DFT results

unsaturated Ge bond with Ge_2Si back-bonds near the SiO$_{2}$/Si$_{0.25}$Ge$_{0.75}$(001) interface, Si$_{0.25}$Ge$_{0.75}$ being strain-free, 0.5 Å into the Si0.25Ge0.75 from interface 2, total charge 0, reaction: Ge• + HF → Ge-F + H | r²SCAN (remark: one path at one site in one model; not checked against measurements) | formation energy of the initial state from the neutral dangling bond and gas-phase HF: -0.27 eV | final-state energy relative to the isolated neutral dangling bond and gas-phase HF: 1.16 eV | reaction energy for infinitely separated reactants and products: 1.22 eV
VC (space group Fm$\bar{3}$m, cubic), O at a vacancy trap on the C sublattice, oxygen with 6 V in its first coordination shell | r²SCAN (remark: run without spin, though r2SCAN would give the crystal moments) | nearest O–V separation: 2.20 angstrom | O offset from the closest perfect-lattice C position (a vacancy): 0.00 angstrom
rutile GeO$_{2}$ (space group P4$_{2}$/mnm, tetragonal), $\mathrm{N_{O}}$, charge state -1, C_2v symmetry | PBEsol at r²SCAN's lattice | interatomic distance d_N–Ge from the defect N, averaged over 3 adjacent Ge atoms: 1.817 angstrom
reaction Sc(Me-amd)3* → Sc(CH3NC(CH3)NCH2)(Me-amd)2* + H* on Al/Sc-terminated Al3Sc(111) precovered with 15.3 Al per nm², 2.03 nm² cell, Me-amd: N,N'-dimethylacetamidinate | RPBE//rev-vdW-DF2 (remark: the surface itself rearranges; the layer rearranges into a higher form than its reference, and a lower one may exist; it binds differently on the clean surface) | transition-state destabilisation relative to the clean surface, both energies referenced to the gas (positive = less stable): 0.17 eV
InAs (F-43m) with Sn on 6.25% of the As sites (1.1×10²¹ cm⁻³), periodic array of neutral dopants, at the undoped r2SCAN+rVV10 lattice, no spin-orbit coupling | LAK on r²SCAN geometries (remark: not checked against measurements) | doping-induced shift of the lowest VBM-derived level: -0.535 eV | spectral weight carried by the lowest component of the split valence band maximum: 21 % | shift caused by doping in the second lowest of the levels split from the top of the valence band: 0.335 eV | spectral weight (SW) of the second lowest of the levels split from the top of the valence band: 77 %
monoclinic HfO$_{2}$ (space group P2$_{1}$/c, monoclinic), $\mathrm{P_{i}}$, charge state +3, free-carrier scattering neglected, defect concentration 1 × 10²⁰ cm⁻³, T = 300 K, RTA | PBEsol (partly with r²SCAN force constants) + T-matrix and Boltzmann transport (remark: the same calculation in r2SCAN missed its lab check on dopants that give free carriers; the defect's scattering is probably a little low; the host's anharmonic force constants fit less well than usual) | phonon frequency at 50% cumulative lattice thermal conductivity: 1.9 THz | MFP below which phonons contribute 50% of the lattice thermal conductivity: 44 nm
Si on C's site near the interface of nitrided SiO2 on the polar faces of 4H-SiC, 0.7 Å into the 4H-SiC from interface 1, the Si face, (0001), of 4H-SiC against nitrided SiO2, at a site bonded to 4 Si | TASK (remark: one site in one model; a metastable level in HSE06; includes a wider rearrangement of the stack; its rebonding leaves an atom further out short of a bond; not converged with the cell's size; the same calculation in HSE06 missed its lab check) | ε(+4/+3) − E$_{VBM}$, 4H-SiC: 0.05 eV
MoO$_{2}$Br$_{2}$ adsorbed on Si-terminated tetragonal MoSi$_{2}$(112) precovered with 6.5 CH$_{3}$ per nm², simulation cell of 1.24 nm² in the surface plane | r²SCAN+rVV10//rev-vdW-DF2 (remark: the same calculation in rev-vdW-DF2 missed its lab check on clean surfaces; the surface itself rearranges; the layer rearranges into a higher form than its reference, and a lower one may exist; it may split as it lands; the layer has a lower arrangement that the search missed; may include a further rebuilding of the surface) | ΔE$_{ads}$ (negative for stable adsorption): -1.86 eV
Ni(CO)4 adsorbed on Al/Ni-terminated NiAl(110) precovered with 4.3 CO per nm², 0.94 nm² cell | rev-vdW-DF2 (remark: this method missed its lab check on clean surfaces; an adsorbed state may be short-lived; it may split as it lands) | ΔE$_{ads}$ (negative for stable adsorption): -1.40 eV | ΔE$_{ads}$ relative to the clean surface (positive = weaker adsorption): 0.32 eV
1H-MoS$_{2}$ monolayer (free-standing) with two nearest-possible S vacancies on opposite faces, plus one B atom | transition-state theory on rev-vdW-DF2 on r²SCAN+rVV10 geometries (remark: not checked against measurements; bonds of the sheet break open; only between two bound sites, not for getting free; leaving the opening costs more; rough, by a factor of ten or more; no tunnelling) | log₁₀ of the rate in s⁻¹ of crossing the membrane's permeation barrier from the landing site (T = 25 °C): 1.2 | log₁₀ of the rate in s⁻¹ of crossing the membrane's permeation barrier from the landing site (T = 400 °C): 7.7
corundum (Al$_{2}$O$_{3}$), $\mathrm{Zr_{Al}}$–$\mathrm{Mg_{Al}}$ center, charge -1, spin 1/2, about C1 symmetry, nucleus: O with 2 Al at 1.78 to 1.89 Å, 1 Mg at 1.98 Å and 1 Zr at 2.15 Å, 2.15 Å from the atom with the most spin | HSE06 | oxygen-17 hyperfine interaction tensor eigenvalue closest to zero: -1.82 MHz | oxygen-17 hyperfine interaction tensor eigenvalue with the middle absolute value: -1.86 MHz | ¹⁷O principal hyperfine coupling constant (largest in magnitude): -12.2 MHz | core contribution to the ¹⁷O Fermi contact term: 1.43 MHz
a single Na adatom on bare TiN(111), ending in Ti | transition-state theory on r²SCAN+rVV10 (remark: this method missed its lab check on barriers; a barrier under about 0.01 eV isn't resolved; the slab's magnetism may be an artefact; the prefactor is assumed, and may be tenfold off; only a scale, as the barrier is under 3 kT) | hopping rate per path in the easiest direction at 25 °C: 5.1e+12 s⁻¹ | hopping rate per path in the easiest direction at 100 °C: 6.7e+12 s⁻¹ | hopping rate per path in the easiest direction at 250 °C: 9.8e+12 s⁻¹ | hopping rate per path in the easiest direction at 400 °C: 1.3e+13 s⁻¹
MgZnO$_{2}$ (space group Pmc2$_{1}$, orthorhombic), $\mathrm{Ir_{Zn}}$, ordered alloy | r²SCAN (remark: this charge state isn't settled) | Bader charge of the Ir atom in charge state -1: 0.27 e
orthorhombic Sb$_{2}$S$_{3}$, $\mathrm{Ag_{Sb}}$, Wyckoff position 4c, coordinated by 6 S at an average distance of 2.84 Å | DD-RSH-CAM | minimum Ag–S interatomic distance in charge state -2: 2.60 angstrom | displacement of Ag from the lattice site in charge state -2: 0.58 angstrom | minimum Ag–S interatomic distance in charge state -4: 2.60 angstrom | displacement of Ag from the lattice site in charge state -4: 0.46 angstrom
reaction of Si(NH$_{2}$)$_{2}$(OH)-N(SiH$_{3}$)$_{2}$ (cluster model of silicon nitride) with HO$_{2}$⁻ in water that cleaves the Si-N bond of the cluster while leaving the O-O bond of HO$_{2}$⁻ intact, with 3 extra explicit water molecules and 1 M etchant, via an associative route | PBE0-D3(BJ)/SMD//B3LYP-D4 (remark: this method missed its lab check; ωB97M-V's Si-N barriers are far below those from measured etch rates) | effective activation Gibbs energy at 25 °C (maximum rise above the lowest preceding minimum, reactants included): 65.5 kJ mol⁻¹ | log10 of the per-bond transition state theory rate in s⁻¹ at 25 °C in 1 M etchant: 1.3
the sublimation Zr2(C6H15NSi)2(NMe2)4(s) → Zr2(C6H15NSi)2(NMe2)4(g) (C6H15NSi has SMILES CC[Si]([N-2])(CC)CC), molecular crystal, space group P21/c, 2 formula units per primitive cell, hypothetical packing copied from the Ti analogue | r²SCAN+rVV10//rev-vdW-DF2 (remark: the same calculation in rev-vdW-DF2 missed its lab check on differences between like compounds) | vibrationless sublimation energy Δ$_{sub}$E at 0 K: 149.8 kJ mol⁻¹ | Δ$_{sub}$H at 298 K: 148.0 kJ mol⁻¹
diffusion of P along the Σ9 (221)[1$\bar{1}$0] symmetric tilt grain boundary of fcc Rh | GGA-PBEsol (remark: the same calculation in r2SCAN missed its lab check; may depend on the cell's width) | change in diffusion activation energy from bulk to boundary (direction of lowest activation energy): -1.71 eV | effective boundary activation energy with segregation, Q$_{gb}$ + E$_{seg}$, minus the bulk activation energy (lowest-Q direction): -3.35 eV
the reaction cyclo[C(CH2)CCHCHCH]* → cyclo[CCCHCHCH]* + CH2* on Si-terminated ZrSi2(021) (axes c < a < b) | harmonic transition-state theory on RPBE//rev-vdW-DF2 (remark: the barrier may be far too high, as the path may not begin at the reactant's lowest pose) | decadic logarithm of the forward rate coefficient in s⁻¹ at 200 °C: -0.2 | decadic logarithm of the forward rate coefficient in s⁻¹ at 300 °C: 2.3 | decadic logarithm of the forward rate coefficient in s⁻¹ at 400 °C: 4.0 | log₁₀(k_−1/s⁻¹), reverse step, per site with θ = 1 for each reacting adsorbate, T = 300 °C: 1.0
Al–O bond cleavage in Al(OH)$_{2}$(H$_{2}$O)-OAl(OH)$_{2}$(H$_{2}$O) (Al$_{2}$O$_{3}$ cluster model) by HO$_{2}$⁻ in aqueous solution with the anion's O–O bond left intact, 3 additional explicit H₂O, etchant at 1 mol L⁻¹, path starting with binding of the new group at the metal center | PBE0-D3(BJ)/SMD//B3LYP-D4 (remark: this method missed its lab check; includes the metal's uptake of water; the metal may hold too few waters; forms with a further bridge, which can be much lower, were left out) | Gibbs free energy of the first intermediate (bond intact, new non-water ligand on the metal) relative to the separated reactants at 25 °C: -33.8 kJ mol⁻¹
cubic Y$_{2}$O$_{3}$ (space group Ia$\bar{3}$, cubic), $\mathrm{V_{O}}$–$\mathrm{Hf_{Y}}$ center, charge -1, on the Y site with 6 O at 2.25 to 2.33 Å, atom: O with 3 Y at 2.25 to 2.28 Å and 1 Hf at 2.39 Å, 2.4 Å from the defect | HSE06 ΔSCF on r²SCAN geometries (remark: such values missed their lab check) | O 1s XPS chemical shift relative to the defect-free host: -0.37 eV
4H-SiC (space group P6$_{3}$mc, hexagonal), vanadium substitutional on Si adjacent to a Sc substitutional on Si, 4H, q = 0, Si site with 4 C at 1.88–1.89 Å and Si site with 4 C at 1.89–1.90 Å | r²SCAN | Bader charge of one C atom 1.3 Å from the defect center: -2.10 e | Bader charge of one C atom 2.0 Å from the defect center: -2.38 e | mean QTAIM charge q(C) of 2 atoms 2.7 Å from the centre of the defect: -2.63 e | mean QTAIM charge q(Si) of 2 atoms 2.7 Å from the centre of the defect: 2.74 e | mean QTAIM charge q(C) of 2 atoms 3.0 Å from the centre of the defect: -2.37 e | Bader charge of one C atom 3.5 Å from the defect center: -2.64 e
m-ZrO$_{2}$, $\mathrm{N_{O}}$–$\mathrm{Al_{Zr}}$ center, charge +1, spin 1/2, on the O site with 3 Zr at a mean 2.09 Å, about C1 symmetry, nucleus: Al with 4 O at 1.79 to 2.08 Å and 1 N at 1.93 Å, part of the defect, 1.93 Å from the atom with the most spin | HSE06 (remark: this charge is never the stable one; the isotropic part lacks core polarization) | isotropic hyperfine parameter a for ²⁷Al: -28.5 MHz | b(²⁷Al) = (A$_{∥}$ − A$_{iso}$)/2: 0.74 MHz
zincblende InP (space group F$\bar{4}$3m, cubic), $\mathrm{Sn_{In}}$–$\mathrm{P_{In}}$ center, lowest-energy structure taken separately for each charge | HSE06 | formation energy change ΔE$_{form}$ at the VBM for defect charge +1 and a -1.5% hydrostatic change in cell volume: -70 meV | formation energy change ΔE$_{form}$ at the VBM for defect charge +1 and a +1.5% hydrostatic change in cell volume: 61 meV | formation energy shift for q = +1 at E$_{F}$ = E$_{V}$ under -2% in-plane biaxial strain on (001), energetically preferred orientation: -32 meV | formation energy shift for q = +1 at E$_{F}$ = E$_{V}$ under +2% in-plane biaxial strain on (001), energetically preferred orientation: 173 meV | formation enthalpy change of the defect in charge state +1 with uniaxial loading along [110] to -1% strain, preferred orientation, Fermi energy at the valence-band edge: -4 meV | formation enthalpy change of the defect in charge state +1 with uniaxial loading along [110] to +1% strain, preferred orientation, Fermi energy at the valence-band edge: 7 meV
ZB GaAs, $\mathrm{Si_{Ga}}$–$\mathrm{C_{As}}$ center, charge 0, C3v symmetry, local vibrational mode: the 2nd highest of 4, 2-fold degenerate | r²SCAN | fractional contribution of the defect's carbon atom to the kinetic energy of the mode: 0.92 | fractional contribution of the defect's silicon atom to the kinetic energy of the mode: 0.04